Simulation summary

Crystal & Case & Method & Remark & Energy referenced to oxygen adsorbed on the surface [eV] \\
\hline
interstitial oxygen beneath the stepped Ir(211) surface & weakest-bound O at 15.1 atoms/nm² (11/cell), most stable site at 2.15–4.3 Å depth, others still adsorbed & RPBE on rescaled rev-vdW-DF2 geometries & the same calculation in rev-vdW-DF2 missed its lab check on pure metals & 2.05 \\
O at a subsurface interstitial site of Cu(111) & oxygen overlayer of 9.9 atoms/nm² (5 per cell), most loosely bound atom at its most stable interstitial site within a depth of 2.15 Å, others left adsorbed & rev-vdW-DF2 & this method missed its lab check on pure metals; the layer reconstructs the surface, and other reconstructions may be lower; a host atom moved far off its site; metastable, as a structure with a displaced host atom lies lower; reference state: metastable, as a structure with a displaced host atom lies over 1 eV lower & -0.72 \\
interstitial oxygen just below the Al/Co-terminated (110) surface of CoAl & oxygen overlayer of 4.4 atoms/nm² (3 per cell), most loosely bound atom at its most stable interstitial site within a depth of 2.15 Å, others left adsorbed & RPBE on rescaled rev-vdW-DF2 geometries & the same calculation in rev-vdW-DF2 missed its lab check on pure metals & 1.87 \\
subsurface interstitial O under the Ru(10-10) surface & the most weakly bound atom of an adsorbed layer of 10.1 O atoms/nm² (7 per cell), with the others left on the surface, most stable site up to 2.15 Å deep & BEEF-vdW on rescaled rev-vdW-DF2 geometries & the same calculation in rev-vdW-DF2 missed its lab check on pure metals & 2.39 \\